Simulation summary

| Formula | System | Theory | Remark | Arrhenius activation energy of molecular desorption (250 °C) [eV] | Log10 of the rate constant of molecular desorption in s⁻¹ (150 °C) | Log10 of the rate constant of molecular desorption in s⁻¹ (250 °C) | Log10 of the rate constant of molecular desorption in s⁻¹ (350 °C) |
|---|---|---|---|---|---|---|---|
| clean Ru(0001) surface | TiCl4 adsorbed on a full inhibitor layer of acetylacetone (enol) (bound by Hacac → C5H7O2* + ½ H2; 2.5 per nm²), less one molecule per cell,, supercell area of 1.57 nm² | transition-state theory on rev-vdW-DF2//r²SCAN+rVV10 | not checked against measurements; with estimated vibrations | 1.08 | 4.7 | 7.1 | 8.8 |